## abstraction Rh(EtCp)(CO)2(g) + NH2(g) → Rh(cyclo[C(CHCH3)CHCHCHCH])(CO)2(g) + NH3(g)
ωB97X-D3(BJ) results
entropy change of the reaction at 298 K and 1 bar: 7.9 J/(mol K)
zero-point energy difference (products minus reactants): 2.1 kJ mol⁻¹

## RuAl(110)/Pca2_1-Hf0.5Zr0.5O2(001)/RuAl(110) heterostructure under short-circuit boundary conditions, 8 cation planes thick, ordered alloy, CsCl-type RuAl strained to fit the film, abrupt single-domain model, polarization counted from cubic fluorite, with 1/2 O added for each outermost cation at its top interface, polarized away from the top interface, at the interface that the polarization points away from
r2SCAN+rVV10 results
remark: not checked against measurements
interfacial separation (outermost film cations to first electrode plane): 2.84 Å
corrugation of the electrode plane nearest the film: 0.69 Å
areal charge density σ of the nearer electrode half from Bader analysis: 8.68 e/nm²
average Bader charge of the film's outermost O atoms: -1.39 e
greatest out-of-plane protrusion of the film's O atoms past its interfacial cation layer: 1.75 Å

## α-cristobalite SiO2(101) slab with 4.9 single Si–OH groups per square nanometer of surface, reaction Ga-O-H* + LaCp3 → Ga-O-La(C5H5)2* + CpH (next cycle's ligand exchange; following O-H* + GaMe3 → O-GaMe2* + CH4 and then O-GaMe2* + H2O → O-GaMe(OH)* + CH4 and then O-GaMe(OH)* + H2O → O-Ga(OH)2* + CH4; the grafted Ga is bonded to one O and one OH of the surface), in-plane supercell area of 1.63 nm²
RPBE//r2SCAN+rVV10 results
remark: not checked against measurements; the reference surface relaxed to a lower form; the starting fragment isn't quite the equation's
energy change on reactant adsorption (adsorbed minus separated): -0.09 eV
ΔE_rxn (separated reactants → separated products): -0.42 eV
ΔE_rxn from separated reactants to products still adsorbed on the surface: -0.15 eV
energy of desorption of the volatile reaction product: -0.27 eV

## H-terminated Si(110) (one H per surface Si atom), etch step H2O2(g) → H2O (near the surface, with no covalent bond to it) + O (on the site's own Si and its neighbour Si), with the surface's Si-Si parted (the first reaction of H2O2 near the Si-Si back bond of (*Si)(*SiH)2SiF), simulation cell of 1.25 nm²
r2SCAN+rVV10 results
remark: not checked against measurements
energy change on adsorption of the intact reactant (negative if bound): -0.31 eV
ΔE_rxn from isolated reactants to product: -5.13 eV

## amorphous indium-gallium oxide (1:5 In:Ga), Ga atom (bonded to 5 O; 3.85 Å from the defect) at interstitial H (charge -1; as H on metal; nearest metals Ga at 1.6 Å, In at 2.0 Å, In at 3.3 Å, Ga at 3.4 Å and Ga at 3.5 Å)
r2SCAN meta-GGA results
remark: such values missed their lab check; a learned potential made the glass; usually not the lowest form at this charge
⁷¹Ga C_Q: 17.4 MHz
electric field gradient asymmetry parameter: 0.79

## elementary step Si3H8* → SiH3SiHSiH3* + H* on the Si termination of tetragonal WSi2(112) at 12.9 nm⁻² O precoverage, in-plane cell area 1.24 nm²
rev-vdW-DF2 results
remark: the surface itself rearranges; may include a further rebuilding of the surface
length of the breaking Si-H bond in the transition state: 2.19 Å
TS imaginary mode frequency with a frozen slab (absolute value): 1074 cm⁻¹
Bader charge on the adsorbate in the transition state (net): -0.45 e
zero-point energy correction to the forward activation energy: -0.04 eV

## unsupported (111) nanosheet comprising 6 cationic layers of m-HfO2 (P21/c), bare, doped with 2 N for O and 1 O vacancy per 49 Å² cell, dopants in the second cation layer
LDA on r2SCAN+rVV10 geometries results
remark: the same calculation in r2SCAN+rVV10 missed its lab check; includes a lasting rearrangement of the host; includes a move of the O vacancy to the surface
segregation energy E_seg relative to the slab center (negative = favorable): -0.362 eV per N

## zinc-blende indium(III) phosphide in F-43m, No. 216, (Si_{In} + V_{P}) complex, charge +1, spin 1/2, about Cs symmetry, nucleus: P with 4 In at 2.55 to 2.57 Å, 6.28 Å from the atom with the most spin, mean of 2 alike
HSE06 hybrid DFT results
remark: the isotropic part lacks core polarization
³¹P isotropic hyperfine interaction a_iso: 32.3 MHz
axial hyperfine parameter b of phosphorus-31 (with A∥ = a + 2b): 6.02 MHz

## aqueous acid attack by H3O⁺ on cluster-modeled SiGe (SiH(GeH3)(OH)-GeH3) with hydrolytic Si-Ge bond rupture, microsolvated by 3 additional H2O, c(etchant) = 1 mol/L, direct path without an adduct
LC-ωPBE-D3(BJ)/SMD//B3LYP-D4 results
remark: this method missed its lab check; probably too high, as the hydronium must stay beside the bond; ωB97M-V's barriers for Ge and SiGe are far above those from measured etch rates
effective activation Gibbs energy at 25 °C (maximum rise above the lowest preceding minimum, reactants included): 151.7 kJ mol⁻¹
base-10 logarithm of the per-bond Eyring rate in s⁻¹ at 25 °C and an etchant concentration of 1 mol L⁻¹: -13.8

## monoclinic (P21/c) ZrO2 with Ho on 12.5% of the cation sites and compensating vacancies on 3.12% of the O sites, stress-free, one quasi-random Zr28Ho4O62 cell
r2SCAN+rVV10 results
remark: not checked against measurements; a more distorted form of the stress-free polar phase is lower
relative energy with respect to the ferroelectric Pca2_1 phase: -29.1 meV per formula unit

## insertion VCl4(g) + SiF2(g) → V(SiClF2)Cl3(g)
ωB97X-D3(BJ) results
internuclear distance R(V-Cl) of the ruptured bond in the reaction product: 3.67 Å
Mayer bond order of the broken V-Cl bond in the product: 0.05
product V-Si bond length (bond formed by the reaction): 2.41 Å
V–Si Mayer bond order in the product (new bond): 0.92
product Si-Cl bond length (bond formed by the reaction): 2.02 Å
Si–Cl Mayer bond order in the product (new bond): 1.23

## added Zn atom in a-TiB2, largest interstitial voids as initial sites, relaxed, arithmetic mean over sites
RPBE on r2SCAN geometries results
remark: not checked against measurements; a learned potential made the glass; the glass settled further at some sites; an estimate, as the glass settled further at some sites
E_sol vs. bulk Zn: 0.46 eV

## gaseous SiHFClBr, name: bromochlorofluorosilane
G0W0@ωB97X-D3(BJ)//ωB97X-D3(BJ) results
binding energy of occupied level 7, counted from the highest, with levels of like energy grouped: 16.9 eV
binding energy of occupied level 8, counted from the highest, with levels of like energy grouped: 19.4 eV

## amorphous indium-zinc oxide (1:2 In:Zn), O atom (neighbours Zn at 1.93 Å (which has 4 O), Zn at 1.97 Å (4 O), Zn at 1.97 Å (4 O), In at 2.20 Å (5 O); 2.74 Å from the defect) at an O vacancy (charge 0; the missing O was bonded to 2 In and 2 Zn; nearest metals Zn at 1.7 Å, In at 2.1 Å, In at 2.1 Å, Zn at 2.7 Å and Zn at 3.3 Å)
r2SCAN with a full core hole results
remark: such values missed their lab check; a learned potential made the glass; it may ionize in a larger cell
E_onset(with defect) − E_onset(without defect) for the same atom's O K-edge absorption: -0.47 eV
centre-of-gravity shift of the O K-edge absorption spectrum with respect to the same atom in the defect-free cell: -0.18 eV

## α-aluminum oxide, (Cl_{O} + Zr_{Al}) complex, charge +1, spin 1/2, about C1 symmetry, nucleus: Zr with 5 O at 2.01 to 2.27 Å and 1 Cl at 2.39 Å, part of the defect and with the most spin
DD-PBE0 on HSE06 geometries results
∫(ρ↑ − ρ↓) dV over the atom's Voronoi cell: 0.690 electrons

## a-As2Se3, one Ar atom
transition-state theory on r2SCAN on r2SCAN+rVV10 geometries results
remark: not checked against measurements; a learned potential made the glass; uncertain by an order of magnitude or more; a real film may be far more permeable; in some cells one of the path's saddles is unconfirmed, so the barrier may be too low, or a lower path may be missing, or the top is approximate, as no saddle converged
median log10 gas permeability over 5 cells (mol·m⁻¹·s⁻¹·Pa⁻¹, dilute limit, 25 °C): -34.9
median log10 gas permeability over 5 cells (mol·m⁻¹·s⁻¹·Pa⁻¹, dilute limit, 200 °C): -27.1
median log10 gas permeability over 5 cells (mol·m⁻¹·s⁻¹·Pa⁻¹, dilute limit, 400 °C): -23.2

## 4H-silicon carbide in P6_3mc, No. 186, vanadium substituting for silicon neighboring a carbon self-interstitial, 4H polytype, charge 0, spin 1/2, on the quasi-cubic site of Si, about Cs symmetry, nucleus: Si with 4 C at 1.84 to 1.90 Å, 3.13 Å from the atom with the most spin, mean of 2 alike
DD-PBE0 on HSE06 geometries results
remark: the isotropic part lacks core polarization
A_iso(²⁹Si): -15.6 MHz
axial component b of the ²⁹Si hyperfine tensor (A∥ = a + 2b): -0.78 MHz

## H_O (one H on an O site) in amorphous In-Al-Zn oxide with In:Al:Zn = 3:1:2
r2SCAN meta-GGA results
remark: a learned potential made the glass; not checked against measurements; the RPA puts such levels lower in energy; some of its traps are shallow in r2SCAN, and may ionise in a larger cell; at some sites another trap is over 1 eV lower
std. dev. of the charge-state transition level ε(+1/-1) over sites: 0.16 eV
transition energy E(+1/-1), standard deviation over sites, after any downhill jump in each charge state: 0.20 eV

## Hf substituting for one Ru atom in the top layer of the Al/Ru-terminated RuAl(110) surface
r2SCAN+rVV10 on rescaled rev-vdW-DF2 geometries results
remark: the same calculation in rev-vdW-DF2 missed its lab check on pure metals; the slab may have a lower magnetic state
formation energy of substitutional Hf on the Ru site (referenced to the elemental solids): -0.68 eV
E_segr from a like site at 4.2 Å depth to this site (negative if exothermic): -0.85 eV

## amorphous InGaZnO4, reaction Ga-O + NH3 → Ga-NH2 + H-O of one molecule with one Ga-O bond, at one 2 Å bond picked for a low transition state, with the attacked Ga bonded to 5 O, and the leaving O to 2 Ga and 2 In at angles of 93°, 100° and 121° to the bond
PBE0-D3(BJ) on r2SCAN+rVV10 geometries results
remark: a learned potential made the glass
theoretical band gap at Γ of the host cell before the molecule is added: 3.34 eV
theoretical supercell band gap at Γ with the unreacted molecule nearby: 3.42 eV

## amorphous In2O3, O atom (bonded to 3 In; 2.68 Å from the defect) at an O vacancy holding one H (charge +1; as H on metal; the missing O was bonded to 4 In; nearest metals In at 2.3 Å, In at 2.4 Å, In at 2.5 Å, In at 2.6 Å and In at 3.5 Å)
r2SCAN meta-GGA results
remark: such values missed their lab check; a learned potential made the glass
electric quadrupole coupling constant C_Q of the O-17 nucleus: 4.27 MHz
electric field gradient asymmetry parameter: 0.77

## COH* → OH* + C* on θ-CuAl2(101) (Al/Cu termination)
rev-vdW-DF2 results
length of the breaking C-O bond in the transition state: 1.91 Å
TS imaginary mode frequency with a frozen slab (absolute value): 339 cm⁻¹
Bader charge on the adsorbate in the transition state (net): -2.51 e
zero-point energy correction to the forward activation energy: -0.04 eV

## HfZrO4 in Pc, F on O's site next to Ti on Hf's site, polar orthorhombic phase, Hf and Zr in alternate (001) planes, charge 0, spin 1/2, on the O site with 2 Hf and 1 Zr at a mean 2.11 Å, about C1 symmetry, nucleus: F with 1 Ti at 2.15 Å, 1 Hf at 2.27 Å and 1 Zr at 2.29 Å, part of the defect, 2.15 Å from the atom with the most spin
PBEsol on HSE06 geometries results
remark: in a test radical the isotropic part was over 25% off the all-electron value
a_iso(¹⁹F): -7.11 MHz
¹⁹F dipolar hyperfine coupling T (A∥ = A_iso + 2T): 11.3 MHz

## In-Ga-Zn oxide (amorphous, 2:1:2 metal atomic ratio), O atom (neighbours Ga at 1.89 Å (which has 5 O), Zn at 2.07 Å (3 O), Zn at 2.07 Å (4 O), Zn at 2.12 Å (5 O), Zn at 2.32 Å (4 O); 3.16 Å from the defect) at an O vacancy (charge 0; the missing O was bonded to 1 Ga and 3 Zn; nearest metals Zn at 1.2 Å, Ga at 1.9 Å, Zn at 2.3 Å, Zn at 2.6 Å and Zn at 3.6 Å)
r2SCAN ΔSCF results
remark: not checked against measurements; a learned potential made the glass
O 1s chemical shift in binding energy, referenced to the average of all O sites in the defect-free film: 0.03 eV

## C49-TiSi2(021), Si termination, with O in a subsurface interstitial site, axes a < c < b, the most weakly bound atom of an adsorbed layer of 4.9 O atoms/nm² (4 per cell), with the others left on the surface, most stable site 2.37 to 4.73 Å deep
r2SCAN+rVV10 on rescaled rev-vdW-DF2 geometries results
remark: the same calculation in rev-vdW-DF2 missed its lab check on pure metals; the real surface would probably be partly covered by its own adatoms
energy relative to the adsorbed state O*: 3.35 eV

## Si3H8 on Si-terminated CoSi2(111) with 3.4 acac nm⁻² preadsorbed, 1.49 nm² cell, acac: acetylacetonate
rev-vdW-DF2 results
remark: the layer has a lower arrangement that the search missed
longest Si-H bond length in the adsorbate: 1.50 Å
d(Si–Si) in the adsorbate: 2.35 Å

## amorphous In-Ga oxide (In:Ga = 1:1), In atom (bonded to 6 O; 3.79 Å from the defect) at an O vacancy with one H 3.2 Å away (charge -1; as H on metal; the missing O was bonded to 1 In and 2 Ga; the metals nearest to the vacant site are In at 1.7 Å, Ga at 1.7 Å, Ga at 2.2 Å, Ga at 2.6 Å and Ga at 3.5 Å)
r2SCAN meta-GGA results
remark: such values missed their lab check, which had only other elements; a learned potential made the glass; metals trap two of the electrons, and in HSE06 such forms are almost never as stable as charge +1; includes a lasting rearrangement of the glass
C_Q (e²qQ/h) of ¹¹⁵In: 97 MHz
electric field gradient asymmetry parameter: 0.77

## bare Ni(111) surface, Mo atom (in ClMoO2; bonded to 2 O and Cl, and to Ni of the surface) of the adsorbed product of the step MoO2Cl2 → MoO2Cl* + Cl*, surface coverage 1.20 nm⁻²
PBEsol ΔSCF on r2SCAN+rVV10 geometries results
remark: its lab check passed, but had no case like this; its calibration, in a metal, may not carry over; the product may have lower forms; less sure for a transition metal in a compound
binding energy of the Mo 3d5/2 photoemission line (zero at the Fermi level, calibrated using one measured line): 229.33 eV

## anatase titania in I4_1/amd, No. 141, point defect Ni_{Ti}, charge 0, atom: O with 1 Ni at 1.87 Å and 2 Ti at 1.94 Å, 1.9 Å from the defect
HSE06 ΔSCF on r2SCAN geometries results
remark: such values missed their lab check; metastable, as the same atoms form a lower defect
O 1s core-level binding energy shift from the defect-free crystal: 0.08 eV

## silicon dangling bond with back bonds to two oxygen atoms and one silicon atom near the interface of SiO2 with Si0.75Ge0.25(110) strained to match the silicon lattice, 1.4 Å into the amorphous SiO2 from interface 1, total charge 0, reaction: Si-F + H2O → Si-OH + HF
RPBE results
remark: one path at one site in one model; an end point may not be fully relaxed; not checked against measurements
final-state energy relative to the isolated neutral passivated site and gas-phase H2O: 0.79 eV

## gaseous InH2(AsH3), name: (arsine)dihydridoindium
G0W0@ωB97X-D3(BJ)//ωB97X-D3(BJ) results
remark: not checked against measurements
binding energy of occupied level 7, counted from the highest, with levels of like energy grouped: 14.1 eV
binding energy of occupied level 8, counted from the highest, with levels of like energy grouped: 14.1 eV
binding energy of occupied level 9, counted from the highest, with levels of like energy grouped: 21.7 eV
binding energy of occupied level 10, counted from the highest, with levels of like energy grouped: 23.7 eV

## As vacancy near the interface of In0.5Ga0.5As strained in-plane to the InP(001) lattice, 9.6 Å into the In0.5Ga0.5As from interface 2, at a site bonded to 2 Ga + 2 In, Fermi level at the VBM of In0.5Ga0.5As, against grey As
HSE06 hybrid DFT results
remark: one site in one model; not checked against measurements
formation energy of the defect with charge q = +3: 2.63 eV
formation energy of the defect with charge q = +2: 2.65 eV
formation energy of the defect with charge q = +1: 2.10 eV
formation energy of the defect with charge q = 0: 2.88 eV
formation energy of the defect with charge q = -2: 4.72 eV